Crystal; System; Theory; Remark; Result
gas-phase reaction BiCl2(NHtBu) → BiCl2 + NHtBu; -; CCSD(T)//PBE0-D3(BJ); not checked against measurements; DH_298 (bond dissociation enthalpy) 224.0 kJ mol⁻¹
gas-phase reaction NbCl5(SMe2) → NbCl5 + Me2S; -; PBE0-D3(BJ); not checked against measurements; "DH_298 (bond dissociation enthalpy) 85.7 kJ mol⁻¹; ΔS of reaction at T = 298 K and p = 1 bar 162 J/(mol K)"
the gas-phase reaction SnF4(SMe2) → SnF4 + Me2S; -; PBE0-D3(BJ); not checked against measurements; "DH_298 (bond dissociation enthalpy) 97.1 kJ mol⁻¹; ΔS of reaction at T = 298 K and p = 1 bar 150 J/(mol K)"
the gas-phase reaction SbEt2 → SbEt + Et; -; CCSD(T)//PBE0-D3(BJ); -; DH_298 (bond dissociation enthalpy) 208.9 kJ mol⁻¹
gas-phase reaction B(tBu)Cl2 → BCl2 + tBu; -; CCSD(T)//PBE0-D3(BJ); not checked against measurements; DH_298 (bond dissociation enthalpy) 405.9 kJ mol⁻¹
gas-phase reaction PCl2(NEt2) → PCl2 + NEt2; -; ωB97M(2)//PBE0-D3(BJ); not checked against measurements; DH_298 (bond dissociation enthalpy) 310.1 kJ mol⁻¹
gas-phase reaction Ru(CO)4(CNMe) → Ru(CO)4 + CNMe; CNMe: methyl isocyanide; ωB97M-V//PBE0-D3(BJ); this method missed its lab check; "DH_298 (bond dissociation enthalpy) 151.8 kJ mol⁻¹; reaction free energy at 298 K and 1 bar 107 kJ mol⁻¹; reaction free energy at 500 K and 1 bar 74 kJ mol⁻¹; reaction free energy at 700 K and 1 bar 41 kJ mol⁻¹"
gas-phase reaction GeH2Br2 → GeH2Br + Br; -; r²SCAN-D4//PBE0-D3(BJ); -; DH_298 (bond dissociation enthalpy) 329.1 kJ mol⁻¹
gas-phase reaction SiMe(NH2)3 → Si(NH2)3 + Me; -; ωB97M-V//PBE0-D3(BJ); -; "DH_298 (bond dissociation enthalpy) 401.8 kJ mol⁻¹; reaction free energy at 298 K and 1 bar 352 kJ mol⁻¹; reaction free energy at 500 K and 1 bar 318 kJ mol⁻¹; reaction free energy at 700 K and 1 bar 285 kJ mol⁻¹"
gas-phase reaction SiBr(NMe2)3 → Si(NMe2)3 + Br; -; CCSD(T)//PBE0-D3(BJ); -; DH_298 (bond dissociation enthalpy) 425.6 kJ mol⁻¹
the gas-phase reaction Mn(MeCp)(CO)3 → Mn(MeCp)(CO)2 + CO; -; ωB97M(2)//PBE0-D3(BJ); "this method missed its lab check; far from the other functionals; a ground state's spin is unsure"; DH_298 (bond dissociation enthalpy) 313.2 kJ mol⁻¹
the gas-phase reaction BH2(OMe) → BH2 + OMe; -; ωB97M-V//PBE0-D3(BJ); not checked against measurements; "DH_298 (bond dissociation enthalpy) 586.9 kJ mol⁻¹; reaction free energy at 298 K and 1 bar 539 kJ mol⁻¹; reaction free energy at 500 K and 1 bar 506 kJ mol⁻¹; reaction free energy at 700 K and 1 bar 473 kJ mol⁻¹"
gas-phase reaction GeH3(tBu) → GeH3 + tBu; -; ωB97M(2)//PBE0-D3(BJ); -; DH_298 (bond dissociation enthalpy) 299.5 kJ mol⁻¹
gas-phase reaction CuCp(C2H4) → CuCp + C2H4; -; PBE0-D3(BJ); this method missed its lab check; "DH_298 (bond dissociation enthalpy) 180.0 kJ mol⁻¹; ΔS of reaction at T = 298 K and p = 1 bar 134 J/(mol K)"
gas-phase reaction PCl2(NMe2) → PCl2 + NMe2; -; r²SCAN-D4//PBE0-D3(BJ); not checked against measurements; DH_298 (bond dissociation enthalpy) 273.4 kJ mol⁻¹
gas-phase reaction Si(NMe2)3(dmp) → Si(NMe2)3 + dmp; dmp: 3-dimethylaminopropyl; PBE0-D3(BJ); not checked against measurements; "DH_298 (bond dissociation enthalpy) 356.0 kJ mol⁻¹; ΔS of reaction at T = 298 K and p = 1 bar 230 J/(mol K)"
the gas-phase reaction Ba(MeCp)2 → Ba(MeCp) + MeCp; -; ωB97M-V//PBE0-D3(BJ); not checked against measurements; "DH_298 (bond dissociation enthalpy) 369.6 kJ mol⁻¹; reaction free energy at 298 K and 1 bar 314 kJ mol⁻¹; reaction free energy at 500 K and 1 bar 273 kJ mol⁻¹; reaction free energy at 700 K and 1 bar 233 kJ mol⁻¹"
gas-phase reaction GeF4(AsH3) → GeF4 + AsH3; -; ωB97M-V//PBE0-D3(BJ); "not checked against measurements; a ligand is only loosely held"; "DH_298 (bond dissociation enthalpy) 6.9 kJ mol⁻¹; reaction free energy at 298 K and 1 bar -24 kJ mol⁻¹; reaction free energy at 500 K and 1 bar -48 kJ mol⁻¹; reaction free energy at 700 K and 1 bar -73 kJ mol⁻¹"
gas-phase reaction TeCl(OiPr) → TeCl + OiPr; -; CCSD(T)//PBE0-D3(BJ); "not checked against measurements; spin-orbit coupling is treated only roughly"; DH_298 (bond dissociation enthalpy) 233.5 kJ mol⁻¹
gas-phase reaction Fe(CO)4(NMe3) → Fe(CO)4 + NMe3; -; CCSD(T)//PBE0-D3(BJ); "a ground state's spin is unsure; a large T1 diagnostic"; DH_298 (bond dissociation enthalpy) 155.4 kJ mol⁻¹
gas-phase reaction Ag(thd) → Ag + thd; thd: 2,2,6,6-tetramethyl-3,5-heptanedionato; CCSD(T)//PBE0-D3(BJ); not checked against measurements; DH_298 (bond dissociation enthalpy) 242.2 kJ mol⁻¹
gas-phase reaction LaCl3(SMe2) → LaCl3 + Me2S; -; r²SCAN-D4//PBE0-D3(BJ); not checked against measurements; DH_298 (bond dissociation enthalpy) 98.6 kJ mol⁻¹
gas-phase reaction CoCl2(OMe2) → CoCl2 + Me2O; -; PBE0-D3(BJ); this method missed its lab check; "DH_298 (bond dissociation enthalpy) 76.0 kJ mol⁻¹; ΔS of reaction at T = 298 K and p = 1 bar 125 J/(mol K)"
gas-phase reaction PEt → P + Et; -; r²SCAN-D4//PBE0-D3(BJ); -; DH_298 (bond dissociation enthalpy) 249.4 kJ mol⁻¹